{"compound": "Ga1 In1 O4 Zn1", "space_group": "P2/m, No. 10", "system": "Al_{Ga}-V_{Zn} complex, Ga and Zn ordered in rows, charge -2, C1 symmetry, atom: the defect's Al, with 5 O as neighbours", "method": "r²SCAN", "single-atom (Einstein) wavenumber (stiffest axis, with all other atoms held) [cm-1]": 536, "single-atom (Einstein) wavenumber (middle axis, with all other atoms held) [cm-1]": 487, "single-atom (Einstein) wavenumber (softest axis, with all other atoms held) [cm-1]": 349}
{"compound": "β-Si₃N₄", "space_group": "P6₃/m, No. 176", "system": "Ge_{Si}-O_{N} complex, charge -1, Cs symmetry, atom: the defect's O, with 2 Si as neighbours", "method": "r²SCAN", "single-atom (Einstein) wavenumber (stiffest axis, with all other atoms held) [cm-1]": 894, "single-atom (Einstein) wavenumber (middle axis, with all other atoms held) [cm-1]": 523, "single-atom (Einstein) wavenumber (softest axis, with all other atoms held) [cm-1]": 355}
{"compound": "zinc-blende SiGe", "system": "V_{Si}-Hᵢ complex, an ordered alloy, charge +1, C3v symmetry, atom: the defect's H, with 1 Ge as neighbours", "method": "r²SCAN", "remark": "a nearby empty level may soften the modes too much; the cell may be too small", "single-atom (Einstein) wavenumber (stiffest axis, with all other atoms held) [cm-1]": 1974, "single-atom (Einstein) wavenumber (middle axis, with all other atoms held) [cm-1]": 529, "single-atom (Einstein) wavenumber (softest axis, with all other atoms held) [cm-1]": 521}
{"compound": "diamond-cubic Ge", "space_group": "Fd-3m", "system": "S on Ge's site, at the measured lattice, charge +2, Td symmetry, atom: the defect's S, with 4 Ge as neighbours", "method": "RPBE", "single-atom (Einstein) wavenumber (stiffest axis, with all other atoms held, 64-site cell, one k-point) [cm-1]": 224}
{"compound": "monoclinic HfO₂", "space_group": "P2₁/c, No. 14", "system": "C_{O}-Hᵢ complex, charge +1, at a 3-fold site of O, C1 symmetry, atom: the defect's H, with 1 C and 1 Hf as neighbours", "method": "r²SCAN", "single-atom (Einstein) wavenumber (stiffest axis, with all other atoms held) [cm-1]": 3034, "single-atom (Einstein) wavenumber (middle axis, with all other atoms held) [cm-1]": 1309, "single-atom (Einstein) wavenumber (softest axis, with all other atoms held) [cm-1]": 693}
{"compound": "α-quartz SiO2", "space_group": "P3221", "system": "interstitial H next to interstitial O, charge 0, C1 symmetry, atom: the defect's H, with 1 O as neighbours", "method": "r²SCAN", "single-atom (Einstein) wavenumber (stiffest axis, with all other atoms held) [cm-1]": 3432, "single-atom (Einstein) wavenumber (middle axis, with all other atoms held) [cm-1]": 976, "single-atom (Einstein) wavenumber (softest axis, with all other atoms held) [cm-1]": 734}
{"compound": "ZB GaAs", "system": "Si_{As}-Si_{Ga} complex, charge 0, C3v symmetry, atom: the other of the defect's two Si, with 1 Si and 3 As as neighbours", "method": "r²SCAN", "single-atom (Einstein) wavenumber (stiffest axis, with all other atoms held) [cm-1]": 365, "single-atom (Einstein) wavenumber (middle axis, with all other atoms held) [cm-1]": 331, "single-atom (Einstein) wavenumber (softest axis, with all other atoms held) [cm-1]": 331}
{"compound": "4H-SiC", "system": "P_{Si}-V_{Si} complex, 4H polytype, charge 0, Cs symmetry, atom: the defect's P, with 4 C as neighbours", "method": "HSE06 at r2SCAN's lattice", "remark": "the ground state's spin is unsure", "single-atom (Einstein) wavenumber (stiffest axis, with all other atoms held) [cm-1]": 527}
{"compound": "wurtzite GaN", "space_group": "P6₃mc, No. 186", "system": "Si_{N}, charge -1, C3v symmetry, atom: the defect's Si, with 4 Ga as neighbours", "method": "r²SCAN", "single-atom (Einstein) wavenumber (stiffest axis, with all other atoms held) [cm-1]": 482, "single-atom (Einstein) wavenumber (middle axis, with all other atoms held) [cm-1]": 474, "single-atom (Einstein) wavenumber (softest axis, with all other atoms held) [cm-1]": 470}
{"compound": "Si-I", "system": "Al_{Si}-Hᵢ complex, charge 0, Cs symmetry, atom: the defect's H, with 1 Si and 1 Al as neighbours", "method": "r²SCAN", "single-atom (Einstein) wavenumber (stiffest axis, with all other atoms held) [cm-1]": 2222, "single-atom (Einstein) wavenumber (middle axis, with all other atoms held) [cm-1]": 699, "single-atom (Einstein) wavenumber (softest axis, with all other atoms held) [cm-1]": 343}
{"compound": "monoclinic ZrO₂", "system": "Si_{Zr}-Hᵢ complex, charge +1, C1 symmetry, atom: the defect's Si, with 4 O as neighbours", "method": "r²SCAN", "single-atom (Einstein) wavenumber (stiffest axis, with all other atoms held) [cm-1]": 662, "single-atom (Einstein) wavenumber (middle axis, with all other atoms held) [cm-1]": 653, "single-atom (Einstein) wavenumber (softest axis, with all other atoms held) [cm-1]": 562}
{"compound": "corundum (Al₂O₃)", "system": "C_{Al}-C_{Al} complex, charge -4, C1 symmetry, atom: one of the defect's two C, with 1 C and 2 O as neighbours", "method": "r²SCAN", "single-atom (Einstein) wavenumber (stiffest axis, with all other atoms held) [cm-1]": 1439, "single-atom (Einstein) wavenumber (middle axis, with all other atoms held) [cm-1]": 951, "single-atom (Einstein) wavenumber (softest axis, with all other atoms held) [cm-1]": 526}
{"compound": "β-Ga₂O₃", "space_group": "C2/m, No. 12", "system": "Li_{Ga}-N_{O} complex, charge 0, at a 6-fold site of Ga and a 3-fold site of O, C1 symmetry, atom: the defect's N, with 1 O and 2 Ga as neighbours", "method": "r²SCAN", "single-atom (Einstein) wavenumber (stiffest axis, with all other atoms held) [cm-1]": 826, "single-atom (Einstein) wavenumber (middle axis, with all other atoms held) [cm-1]": 655, "single-atom (Einstein) wavenumber (softest axis, with all other atoms held) [cm-1]": 358}
{"compound": "zinc-blende CdTe", "space_group": "F-43m", "system": "interstitial H, charge +1, C3v symmetry, atom: the defect's H, with 1 Te as neighbours", "method": "r²SCAN", "single-atom (Einstein) wavenumber (stiffest axis, with all other atoms held) [cm-1]": 2000, "single-atom (Einstein) wavenumber (middle axis, with all other atoms held) [cm-1]": 313, "single-atom (Einstein) wavenumber (softest axis, with all other atoms held) [cm-1]": 309}
{"compound": "sinoite (Si₂N₂O)", "system": "O_{N}, charge +1, C1 symmetry, atom: the defect's O, with 3 Si as neighbours", "method": "r²SCAN", "single-atom (Einstein) wavenumber (stiffest axis, with all other atoms held) [cm-1]": 655, "single-atom (Einstein) wavenumber (middle axis, with all other atoms held) [cm-1]": 628, "single-atom (Einstein) wavenumber (softest axis, with all other atoms held) [cm-1]": 382}
{"compound": "anatase TiO₂", "system": "N_{O}-Hᵢ complex, charge 0, Cs symmetry, atom: the defect's H, with 1 N as neighbours", "method": "r²SCAN", "single-atom (Einstein) wavenumber (stiffest axis, with all other atoms held) [cm-1]": 3261, "single-atom (Einstein) wavenumber (middle axis, with all other atoms held) [cm-1]": 891, "single-atom (Einstein) wavenumber (softest axis, with all other atoms held) [cm-1]": 670}
{"compound": "zinc-blende AlAs", "space_group": "F-43m", "system": "interstitial H, charge -1, C2v symmetry, atom: the defect's H, with 2 Al as neighbours", "method": "r²SCAN", "remark": "the cell may be too small", "single-atom (Einstein) wavenumber (stiffest axis, with all other atoms held) [cm-1]": 1126, "single-atom (Einstein) wavenumber (middle axis, with all other atoms held) [cm-1]": 1020, "single-atom (Einstein) wavenumber (softest axis, with all other atoms held) [cm-1]": 795}
{"compound": "rhombohedral LaAlO₃", "system": "Hᵢ, charge +1, C1 symmetry, atom: the defect's H, with 1 O and 2 La as neighbours", "method": "r²SCAN", "single-atom (Einstein) wavenumber (stiffest axis, with all other atoms held) [cm-1]": 3189, "single-atom (Einstein) wavenumber (middle axis, with all other atoms held) [cm-1]": 1142, "single-atom (Einstein) wavenumber (softest axis, with all other atoms held) [cm-1]": 968}